Computed values

Calculations on the etch step (*N)SiF3 + HCl(g) → *NH + SiClF3(g) (HCl breaking the last Si-N back bond; once the site has reacted with 2 HF) on β-Si3N4(0001) slab capped with 6.0 OH/nm² and 6.0 NH/nm² (simulation box with 1.50 nm² in-plane area) with HSE06-D3(BJ)//r2SCAN+rVV10 (remark: one edge is a state of the slab's back; the reference surface relaxed to a lower form; the surface is metastable, as it has a lower form) yield a computed initial thin-slab band gap including surface states of 5.02 eV, a vacuum-referenced highest occupied eigenvalue of the slab prior to the step of -7.38 eV, a vacuum-aligned LUMO level of the starting slab of -2.36 eV, a computed band gap E_g of the thin slab after reaction (surface states included, any gas-phase product removed) of 5.02 eV, a slab HOMO energy vs. vacuum after reaction, with any gas-phase product removed of -7.07 eV and a lowest unoccupied orbital energy ε_LUMO of the slab relative to E_vac (post-step, any volatile product removed) of -2.05 eV. With r2SCAN+rVV10, we obtain for the etch step (*O)3Sn(OH) + HF(g) + H2O(g) → (*O)3SnF + H2O(g) + H2O(g) (HF replacing OH, with H2O as the proton's relay; Sn in place of the reacting Si atom) on α-cristobalite SiO2(101) with 4.9 single silanols per nm² (1.63 nm² cell) a computed initial thin-slab band gap including surface states of 5.03 eV and a computed band gap E_g of the thin slab after reaction (surface states included, any gas-phase product removed) of 4.97 eV. Calculations on the etch step (*Si)SiHCl2 + HCl(g) → *SiH + SiHCl3(g) (HCl breaking the last Si-Si back bond) on Si(111), with one H on each top Si atom (1.15 nm² cell) with HSE06-D3(BJ)//r2SCAN+rVV10 (remark: its k-points omit Γ, so the gap may be too wide) yield a computed initial thin-slab band gap including surface states of 1.85 eV, a vacuum-referenced highest occupied eigenvalue of the slab prior to the step of -5.57 eV, a vacuum-aligned LUMO level of the starting slab of -3.72 eV, a computed gap between the highest occupied and lowest unoccupied levels of the thin slab at the TS, including surface states of 1.85 eV, a computed band gap E_g of the thin slab after reaction (surface states included, any gas-phase product removed) of 1.85 eV and a slab HOMO energy vs. vacuum after reaction, with any gas-phase product removed of -5.27 eV. With HSE06-D3(BJ)//r2SCAN+rVV10, we obtain for the etch step (*Si)GeCl3 → *SiCl + GeCl2(g) (GeCl2 leaving; once the site has reacted with 2 HCl) on Si0.5Ge0.5(100)-(2×1), with one Cl on each dimer atom (at the Ge that starts bonded to Cl at 2.15, Cl at 2.16, Cl at 2.16 and Si at 2.45 Å, whose 2.16 Å bond breaks, whose 2.45 Å bond breaks, 1.22 nm² cell) (remark: includes the strain of a crowded layer; its k-points omit Γ, so the gap may be too wide; may include the relief of strain in an etched pit; one random arrangement of the alloy) a computed band gap E_g of the thin slab after reaction (surface states included, any gas-phase product removed) of 2.09 eV, a slab HOMO energy vs. vacuum after reaction, with any gas-phase product removed of -6.58 eV and a lowest unoccupied orbital energy ε_LUMO of the slab relative to E_vac (post-step, any volatile product removed) of -4.49 eV. With HSE06-D3(BJ)//r2SCAN+rVV10, we obtain for the etch step CHF3(g) → CF2 (near the surface, with no covalent bond to it) + F (on 1 Sn) + H (on 1 O) (CHF3 breaking its C-F bond) on clean (110) face of SnO2 in the tetragonal rutile structure (simulation box with 1.29 nm² in-plane area) (remark: sensitive to the slab's thickness) a computed initial thin-slab band gap including surface states of 2.39 eV, a vacuum-referenced highest occupied eigenvalue of the slab prior to the step of -8.66 eV, a vacuum-aligned LUMO level of the starting slab of -6.28 eV and a computed gap between the highest occupied and lowest unoccupied levels of the thin slab at the TS, including surface states of 2.44 eV. Calculations on the etch step HBr(g) → Br (on 1 Al) + H (on 1 O) (HBr splitting its H-Br bond, starting over Al and O) on a-Al2O3 with F at an areal density of 7.2 × 10¹⁴ cm⁻² (simulation box with 1.11 nm² in-plane area) with HSE06-D3(BJ)//r2SCAN+rVV10 (remark: a surface atom is also pulled from its site; one patch of a glass that a learned potential made; the surface is metastable, as it has a lower form) yield a computed E_gap (thin slab, incl. surface states, products adsorbed) of 4.82 eV. Calculations on the etch step F2(g) → 2 F (each on 1 Ge) (F2 breaking its F-F bond) on adsorbate-free Ge(100)-p(2×2) with tilted Ge–Ge dimers (simulation box with 1.28 nm² in-plane area) with HSE06-D3(BJ)//r2SCAN+rVV10 (remark: its k-points omit Γ, so the gap may be too wide) yield a computed initial thin-slab band gap including surface states of 0.75 eV, a vacuum-referenced highest occupied eigenvalue of the slab prior to the step of -5.08 eV, a vacuum-aligned LUMO level of the starting slab of -4.33 eV and a computed E_gap (thin slab, incl. surface states, products adsorbed) of 0.93 eV. Calculations on the etch step CHF3(g) → CF2 (near the surface, with no covalent bond to it) + F (on 1 Al) + H (on 1 N) (CHF3 breaking its C-F bond) on uncovered AlN (10-10) crystal face (simulation box with 0.93 nm² in-plane area) with HSE06-D3(BJ)//r2SCAN+rVV10 yield a computed initial thin-slab band gap including surface states of 3.89 eV, a vacuum-referenced highest occupied eigenvalue of the slab prior to the step of -6.34 eV, a vacuum-aligned LUMO level of the starting slab of -2.45 eV, a computed gap between the highest occupied and lowest unoccupied levels of the thin slab at the TS, including surface states of 3.92 eV and a computed E_gap (thin slab, incl. surface states, products adsorbed) of 3.84 eV.